Simulation summary

Task: estimate the LAK result for Te replacing I (site 1 of 4) in TlAlI₄ (space group P2₁/c) (site fraction 1/16).
Answer: net spin moment of the cell 1 μB and largest spin moment on one atom 0.432 μB